Computed values

Within r2SCAN on HSE06 geometries, a N-on-Ga antisite defect (N$_\text{Ga}$) in gallium mononitride (charge +3, spin 1/2, about Cs symmetry, nucleus: Ga with 4 N at 1.94 to 1.96 Å, 4.73 Å from the atom with the most spin, mean of 2 alike) (remark: the isotropic part lacks core polarization; in a test radical the isotropic part was over 25% off the all-electron value) is found to have a Fermi contact term for ⁶⁹Ga of 0.94 MHz and a ⁶⁹Ga anisotropic hyperfine parameter b (A∥ = a + 2b) of 2.56 MHz.